r²SCAN predicts that Pd<sub>2</sub>Zr<sub>3</sub>Hf in P4mm (at a pressure of 2 GPa) has a cell parameter a of 3.306 angstrom, a lattice parameter c of 10.73 angstrom, a density of 9.418 g/cm³, a mean nearest-neighbour distance of 2.874 angstrom, a shortest Zr–neighbor distance in the first coordination shell of 2.875 angstrom and a longest Zr–neighbour distance in the first coordination sphere of 3.736 angstrom.
HSE06 gives V<sub>2</sub>C in R-3m (remark: doubtful: the cell is unstable against strain in DFT) an elastic constant C<sub>11</sub> of 321.2 GPa, an elastic constant C<sub>12</sub> of 158.3 GPa, an elastic constant C<sub>13</sub> of 168.2 GPa, an elastic constant C<sub>33</sub> of 362.2 GPa and an elastic constant C<sub>44</sub> of -310.4 GPa.
PBEsol+DMFT gives Ru<sub>2</sub>Mo<sub>3</sub>Cr in R-3m (+2.4% biaxial strain parallel to (11-20)) a largest local d moment surviving at long times in the paramagnet of 0.285 μ_B, a max. instantaneous d moment of 1.989 μ_B and a quasiparticle mass enhancement of 1.234.
r²SCAN gives MoTiSi<sub>4</sub> in C2/m an electron-phonon interaction constant lambda of 0.304 and an electronic mean free path at T = 300 K of 10.11 nm.
PBEsol+D3 gives AlInCuLiSe<sub>4</sub> in I-4 a hole eff. mass (directional harmonic avg.) of 0.492 mₑ and a ΔH<sub>mix</sub> relative to Cu<sub>2</sub>InAlSe<sub>4</sub> (I-4) and Li<sub>2</sub>InAlSe<sub>4</sub> (I-4) of 5.261 meV/atom.
HSE06 predicts that Cu3Au-type CdPt<sub>3</sub> (+1.6% (001) biaxial strain, out-of-plane dimension fixed) has a calculated E<sub>g</sub> of 0.0 eV.
r²SCAN0 predicts that Li2YAlSe2S2 in C2 has a calculated smallest direct gap of 4.907 eV.
GAM predicts that AlGa<sub>5</sub>P<sub>2</sub>As<sub>4</sub> in R3 (remark: doubtful) has an ε<sub>∞</sub> (isotropic average) of 11.20 and a long-wavelength refractive index n<sub>∞</sub> averaged over polarisation directions of 3.347.
PBEsol gives SnAgZn<sub>2</sub>Pd<sub>4</sub> in P4/mmm a formation enthalpy of -0.4 eV/atom.
rMS-RPBEl gives AlAu<sub>2</sub>Cd in P4/mmm a density of states within about 0.2 eV of the Fermi energy of 0.256 states/eV per atom and an average Fermi velocity of 11.90 10⁵ m/s.
SCAN predicts that HfPtCu4 in F-43m has a density of states within about 0.2 eV of the Fermi energy of 0.390 states/eV per atom.
PBEsol+D3(BJ) gives Al<sub>3</sub>InP<sub>4</sub> in Pmm2 an average volume per atom of 21 Å^3/atom.